rev-vdW-DF2 run on reaction Ni(iPr-amd)2* → Ni(iPr-amd)* + iPr-amd* on Ni/Si-terminated NiSi(111), iPr-amd: N,N'-diisopropylacetamidinate (remark: the barrier may be far too high, as the path may not begin at the reactant's lowest pose) finished: d(Ni–N) at the transition state for the bond being cleaved = 2.50 Å, modulus of the imaginary harmonic frequency of the transition structure on a rigid slab = 169 1/cm, net adsorbate charge at the transition state from Bader analysis = -1.27 e, ZPVE correction to the forward barrier height = -0.01 eV
rev-vdW-DF2 run on dissociation of Ni(CH3N(CH3)CH2CHN(CH3)CH3)Cl2* into NiCl2* and CH3N(CH3)CH2CHN(CH3)CH3* on Al/Ni-terminated NiAl(110) (remark: the barrier may be far too high, as the path may not begin at the reactant's lowest pose) finished: d(Ni–N) at the transition state for the bond being cleaved = 3.47 Å, modulus of the imaginary harmonic frequency of the transition structure on a rigid slab = 65 1/cm, net adsorbate charge at the transition state from Bader analysis = -1.57 e, ZPVE correction to the forward barrier height = -0.08 eV
rev-vdW-DF2 run on reaction Ni(tmeda)Cl* → NiCl* + tmeda* on Ni-terminated δ-Ni2Si(100) (axes b < a < c), tmeda: tetramethylethylenediamine (remark: the barrier may be far too high, as the path may not begin at the reactant's lowest pose) finished: d(Ni–N) at the transition state for the bond being cleaved = 2.47 Å, modulus of the imaginary harmonic frequency of the transition structure on a rigid slab = 2 1/cm, net adsorbate charge at the transition state from Bader analysis = -0.20 e, ZPVE correction to the forward barrier height = -0.02 eV